DFT results

cadmium lithium vanadium oxide CdLiVO$_4$ (space group Cmcm, no. 63), 5 GPa by GGA-PBEsol => lowest optical phonon at the zone centre (negative if imaginary) 90.05 cm⁻¹, mean electronic relative permittivity 4.249, long-wavelength refractive index (mean over directions) 2.061
In$_4$GaP$_2$Sb$_3$ (space group R3m, no. 160), +1.6% (0001) biaxial strain by GGA-PBEsol (remark: without LO-TO splitting) => highest zone-center phonon frequency 301 cm⁻¹